First-principles data

HSE06 gives AlB3As4 (R3m) a cell volume per atom of 15.7 A^3/atom. r2SCAN gives MoNbW8 (P-1, no. 2) ((001)-plane biaxial strain: -4.5%) a lowest ω_opt(Γ) (< 0 if imaginary) of 141.2 cm^-1. r2SCAN predicts that CaGa4P4S (R3m) has an electron band mass of 0.18 mₑ. PBEsol predicts that Sr3S2Te (P-3m1) has a bulk modulus K of 46 GPa. vdW-DF2 predicts that Zn4GeSe5 (I4, no. 79) has a heat of formation of -0.46 eV/atom. HSE06 gives MoSrF6 (I4/m, no. 87) (-1% strain applied along the [110] axis) a maximum local spin moment of 1.735 μB. PBEsol predicts that AlIn3N4 (P-43m, no. 215) ((001)-plane biaxial strain: +1%) has an energy relative to the unstrained structure of 1.281 meV/atom and an average of the two in-plane principal stresses (tension taken as positive) of 1.585 GPa. QSGW gives Al3InN4 (P3m1, no. 156) (pressurized to 8 GPa) a calculated smallest valence-to-conduction band gap at the same k-point of 3.562 eV. PET-OMat-S+D3(BJ) (machine-learned potential) predicts that AsPTe3 (Cm, no. 8) (remark: without LO-TO splitting) has a highest-frequency Γ mode without LO–TO splitting of 268 cm^-1. r2SCAN predicts that NbLaCa2O6 (R3, no. 146) ((0001)-plane biaxial strain: +2%) has an out-of-plane strain ε_⊥ for the (0001) orientation of -1.993 %. LDA gives TiSTe (P-6m2) a cell volume per atom of 20.6 A^3/atom. HSE12 predicts that WMn2Ga (Fm-3m) has a calculated band-gap energy of 0.00 eV.